DFT results

We ran PBEsol on Cd<sub>2</sub>Fe<sub>3</sub>Si in R-3m and found that its calculated band gap is 0.00 eV.